Hf3HgB4Bi (space group P3m1) by DFT-PBEsol → calculated density 12.73 g/cm³, energy above the convex hull of competing phases 58 meV/atom, total density of states (TDOS) at E_F 0.43 per eV per atom